Calculated properties

AM05 gives a neutral Ge-site vacancy (V_{Ge}) (site 2 of 3) in Ge5Si7 (P2) (48-site supercell) a calculated gap between filled and empty levels of 0.000 eV.
r2SCAN+SOC predicts that Y5SiTe5 (C2/m) has a density of states within about 0.4 eV of the Fermi level of 0.245 states/eV per atom.
DFT (PBEsol) predicts that filled skutterudite NdFe4P12 has a density of states within about 0.4 eV of the Fermi level of 0.832 states/eV per atom, a spin polarisation near the Fermi level of 38.22 % and a largest spin moment on one atom of 2.856 μB.
DFT (PBEsol) predicts that Zr3ScCo8Al4 (Pm-3m) has an elastic constant C44 of 81.31 GPa, a highest zone-centre vibration of the computed cell of 340.8 cm⁻¹, a largest spin moment on one atom of 0.474 μB, an energy of mixing from ZrCo2Al and ScCo2Al in the Pm-3m structure of -18.64 meV/atom, a Poisson's ratio (Hill average) of 0.319 and a longitudinal speed of sound in a polycrystal of 5.982 km/s.